DFT results

| Compound | Space group | Functional | Crystal binding energy relative to isolated atoms [eV/atom] |
|---|---|---|---|
| tetragonal RbBrF | #139 | AFQMC | 2.985 |
| rhombohedral Sr2AsI | #166 | AFQMC | 3.575 |